Calculated properties

DFT (PBE) predicts that cubic perovskite MgKF₃ in No. 221 has a compression modulus of 67 GPa. Experiment gives it a bulk modulus of 75 GPa (cubic perovskite, adiabatic).